Simulation summary

According to r2SCAN, C2 Nb1 Si1 (P3m1) has a volume per atom of 12.2 A^3/atom.
According to PBEsol, As1 In2 P1 (Ima2) has a volume per atom of 26.8 A^3/atom.